We ran r²SCAN on Ni_Si at the 90° Shockley partial in Si in Fd-3m (Burgers vector 1/6⟨112⟩, line along ⟨110⟩, glide plane (111), core structure: glide set, with the single-period reconstruction, one defect per 15.4 Å of line) (remark: this method missed its lab check; the clean core has a lower form, which was corrected for) and found that its binding energy to the dislocation (positive if they attract, Fermi level at mid-gap, charge 0 at the core and -1 in the bulk) is 1.61 eV, its binding energy to the dislocation (positive if they attract, charge 0) is 1.58 eV and its binding energy to the dislocation (positive if they attract, charge -1) is 1.51 eV.

When one impact of a neutral 25 eV Ar atom on aminated m-HfO2(001) (μ-NH2: 3.8 per nm², μ-OH: 3.8 per nm²) (incident along the normal, aimed at a point 0.1 Å from the highest Hf atom, on a line that passes 1.90 Å from H 1.2 Å above the top and 1.82 Å from N 0.4 Å above the top, slab at 0 K, at the moment of the greatest force on the projectile) is calculated with PBEsol on r²SCAN geometries (remark: not checked against measurements; one trajectory, not a mean), the potential energy (relative to the slab at rest and the projectile far away) is 18.19 eV.

When a shorted capacitor of polar (Pca21) Hf0.5Zr0.5O2 (111) between Ir(111) electrodes (6 cation planes thick, ordered alloy, fcc Ir strained to fit the film, abrupt single-domain model, polarization counted from cubic fluorite, with 1/2 H added for each outermost cation at its top interface, at the bottom electrode) is calculated with r²SCAN+rVV10 (remark: this method missed its lab check; includes any change in the interface's bonding), the change in the electron barrier on polarization switching (pointing away from the electrode minus toward it) is -0.19 eV and the effective screening length is -0.025 Å.

We ran HSE on F on O's site next to Ge on Al's site in α-Al2O3 in R-3c (charge +1, spin 1/2, about C1 symmetry, nucleus: O with 3 Al at 1.86 to 1.96 Å and 1 Ge at 1.91 Å, 1.91 Å from the atom with the most spin) (remark: this charge is never the stable one; the sign means little, as η is near 1) and found that its quadrupole coupling eQVzz/h of ¹⁷O is -3.05 MHz and its field-gradient asymmetry η is 0.90.

We ran ωB97X-D3(BJ) on the gas-phase addition MoO2Br2 + SiCl(CH3)3 → MoO(Si(CH3)3(O))Br2Cl and found that its Hirshfeld charge on the Mo in the product is 0.83 e and its Hirshfeld charge on the Si in the product is 0.44 e.

When a complex of a substitutional Mg dopant and a substitutional Ge dopant in C in Fd-3m (charge 0, atom: C with 3 C at 1.48 to 1.63 Å, 1 Mg at 1.83 Å and 1 Ge at 2.33 Å, 1.8 Å from the defect) is calculated with r²SCAN ΔSCF (remark: such values missed their lab check; one k-point can split like atoms by about 0.3 eV), the core-level C 1s binding-energy shift (relative to the perfect crystal) is -1.88 eV, the initial-state part of the C 1s shift (relative to the perfect crystal) is -1.54 eV and the final-state (screening) part of the C 1s shift (relative to the perfect crystal) is -0.34 eV.

We ran PBEsol on r²SCAN geometries on Sb on Mo's site in Mo2N in I41/amd (remark: not checked against measurements; the host's order may not be its lowest; the perfect host can distort, which makes this less sure) and found that its solution energy (against bulk Sb and bulk Mo) is 2.80 eV.

We ran r²SCAN on HSE06 geometries on a complex of a Mn atom occupying a Ga lattice site and a Li atom occupying a Ga lattice site in GaN (charge -2, spin 2, about Cs symmetry, nucleus: Ga with 4 N at 1.92 to 1.96 Å, 3.2 Å from the atom with the most spin, mean of 2 alike) and found that its quadrupole coupling eQVzz/h of ⁶⁹Ga is -5.97 MHz and its net spin on the atom (in its Voronoi cell) is 0.012 electrons.

When one triplet O2 molecule in non-crystalline TiSi2O6 (at one cell's bottleneck, in a ring of 2 Ti, 4 Si and 6 O atoms, centred 1.97 Å from the nearest atom of the undisturbed glass, closest contact O to O 2.52 Å) is calculated with r²SCAN on r²SCAN+rVV10 geometries (remark: not checked against measurements; a learned potential made the glass; the search can miss sites where the gas takes an electron or reacts), the barrier to permeation (highest point of the easiest path through the glass, relative to the free gas) is 0.95 eV and the barrier to diffusion (highest point of the easiest path through the glass, relative to the lowest site) is 1.05 eV.

When layered hexagonal (held flat) ZnO with Al on 8.33% of the cation sites and compensating vacancies on 4.17% of the cation sites (stress-free, one quasi-random Zn42Al4O48 cell) is calculated with HSE06 on r²SCAN+rVV10 geometries (remark: not checked against measurements), the energy relative to the wurtzite phase is 103.7 meV per formula unit.

When an O dangling bond (backed by one Al) with added H near the interface of amorphous Al2O3 on monolayer WSe2 (in the amorphous Al2O3, 1.0 Å away from interface 2) is calculated with HISS (remark: one site in one model; a nearby site is lower; a lower state of another sort isn't counted; includes a wider rearrangement of the stack; the defect moves or rebonds away from this site; a lower structure may be missing; not checked against measurements), the binding energy (positive if bound) relative to a free H atom (Fermi level at the VBM of monolayer WSe2) is 4.94 eV, the binding energy (positive if bound) relative to a free H atom (Fermi level at mid-gap of monolayer WSe2) is 4.04 eV and the binding energy (positive if bound) relative to a free H atom (Fermi level at the CBM of monolayer WSe2) is 3.13 eV.

When N(O) substitutional point defect at the 180° domain wall with (010) wall plane in FE orthorhombic Pca2_1 ZrO2 (DW type: tetragonal pattern conserved with no polar-layer offset, charge: -1, defect position in nonpolar parent cell: (0.25, 0.25, 0.25), site: 4-fold O, DW area per defect: 54 Å²) is calculated with PBEsol on r²SCAN+rVV10 geometries (remark: not checked against measurements; uncorrected for its images' field, which can attract the wall), the binding energy to the wall (positive if they attract) is -0.002 eV and the size of its energy difference between the two domains is 0.002 eV.

We ran r²SCAN+rVV10 on rev-vdW-DF2 geometries on an ordered monolayer of the sulfonic acid C18H38O3S (R-SO3H → RSO3* + ½ H2, R = octadecyl) on bare (111)-oriented iridium surface (molecular coverage 4.49 nm⁻², 2 per periodic cell) (remark: this kind of calculation missed its lab check; such changes were mostly too negative) and found that its change in work function on coating is -1.95 eV.

When an O atom (bonded to 2 Si at 1.62 Å with an angle of 124°; 3.3 Å from the defect's centre; 2.2 Å into the amorphous SiO2 from the interface) at a Ge dangling bond (backed by two Si and one Ge) with added F (charge 0; 0.6 Å into the Si0.25Ge0.75 from the interface) in a stack of SiO2/Si0.25Ge0.75(001) with the substrate at its relaxed lattice constant is calculated with HSE06 ΔSCF (remark: atoms' shifts narrowly missed their lab check; one small model of the interface; the alloy is an ordered stand-in), the core-level O 1s binding-energy shift (relative to the same atom without the defect) is -0.22 eV.

When an O atom (bonded to 2 Ga and 1 Zn; to 2 Ga and 2 Zn without the defect; 3.11 Å from the defect) at interstitial H (charge +1; as a hydroxyl; nearest metals Ga at 2.4 Å, Zn at 2.6 Å, Zn at 2.9 Å, Ga at 3.2 Å and Zn at 3.2 Å) in amorphous Ga-Zn oxide (Ga:Zn = 1:1) is calculated with r²SCAN (remark: such values missed their lab check; a learned potential made the glass; includes a lasting rearrangement of the glass), the quadrupole coupling C_Q of ¹⁷O is 4.60 MHz and the field-gradient asymmetry η is 0.50.

When Ni in an interstitial position in B-Nb2O5 in C2/c is calculated with DD-RSH-CAM (remark: a lower state may be missing; less sure for a partly filled d or f shell; this method missed its lab check), the transition level above valence band (+4/+3) is 0.70 eV, the transition level below conduction band (+4/+3) is 4.11 eV, the transition level above valence band (+3/+2) is 1.05 eV and the transition level below conduction band (+3/+2) is 3.77 eV.